Simulation summary

Crystal	Symmetry	System	Theory	Remark	Result	experiment
Ga₃Al₃Sb₃Bi₂As	Cm	-	LDA	-	calculated band gap 0.33 eV	-
iron telluride FeTe₂	P-3m1	-	LDA	-	heat of formation -0.02 eV per atom	FeTe2 (ε, Pnnm): formation enthalpy = -17.3 kcal/mol (298 K)
potassium magnesium phosphide KMgP	P4/nmm	(110) in-plane biaxial strain of -3%	GGA-PBEsol	-	calculated smallest direct gap 2.016 eV	-
Heusler Ru₂MnSn	-	-	MACE-MPA-0 (machine-learned potential)	not the ground state	polycrystalline longitudinal sound velocity 5.709 km/s; shear sound speed (polycrystalline) 3.059 km/s; θ_D^el 410.1 K	-
intermetallic NbMoCo₄	F-43m	under uniaxial strain of +3% in the [111] direction	PW91	-	electronic DOS in a window of about ±0.2 eV centered on the Fermi energy 1.764 states/eV per atom	-
Hg₃ZnSSe₃	R3m	-	GGA-PBE	-	B_0 47 GPa	-
Na₅YSe₂S₂	P2₁	-	GGA-PBEsol	-	directionally averaged hole effective mass (harmonic mean) 1.832 m_e	-
niobium tin sulfide NbSnS₄	-	isolated sheet	r²SCAN+SOC	-	work function φ 6.14 eV	-
TiSiSe2	Pmm2	-	rev-vdW-DF2	-	heat of formation -0.47 eV per atom	-
ordered AlSe₀.₅S₀.₅	P-6m2	(0001)-plane biaxial strain: -3.6%, cell clamped out of plane	GW (G0W0 from PBE)	-	calculated band gap 2.22 eV	-
titanium phosphide TiP	Fm-3m	C2/m starting geometry	r²SCAN	-	electronic DOS in a window of about ±0.4 eV centered on the Fermi energy 0.607 states/eV per atom	-
TiHfCN	R3m	under uniaxial strain of -1.5% in the [0001] direction	PET-OMAD-S (machine-learned potential)	-	V/N 10.6 Å³/atom	-
calcium tin oxide CaSnO₂	Pmma	-	GGA-PBE	doubtful: it includes the strain energy of another functional's geometry	heat of formation -1.95 eV per atom	-
zirconium niobium nitride ZrNb₅N₆	R32	at 3 GPa	GGA-PBE	-	V/N 10.9 Å³/atom	-
ordered Hf₀.₅Ti₀.₅O₂	I-4m2	at 5 GPa	PBE+U	-	calculated smallest direct gap 2.966 eV	-
intermetallic Ta₃Co₈Al	C2/m	-	PET-OMat-S (machine-learned potential)	-	heat of formation -0.28 eV per atom	-